| compound | symmetry | method | magnetization M [μB/atom] |
|---|---|---|---|
| Cr$_2$Co$_3$Ir$_3$ intermetallic | P$\bar{6}$m2 | r2SCAN meta-GGA | 0.17 |